Simulation summary

When Hf3ZrO8 (Pmm2) is calculated with HSE06@PBE, the calculated band-gap energy is 6.38 eV.

We ran PBEsol on RbLiTa2O6 (Fm-3m) (at 7.5 GPa) and found that its calculated band-gap energy is 2.20 eV.